DFT results

At the DFT (PBEsol) level, Mg8ZnCdO10 (space group R-3m) (remark: doubtful: it includes the strain energy of another functional's geometry) shows a ΔH_mix relative to Mg4ZnO5 (R-3m) and Mg4CdO5 (R-3m) of 1.734 meV per atom.